Computed values

- ZrNbSi (space group Pnma), (010) slab, 5.4 Å film: MS-PBEl (remark: doubtful: it includes the strain energy of another functional's geometry) surface energy σ 2.43 J/m^2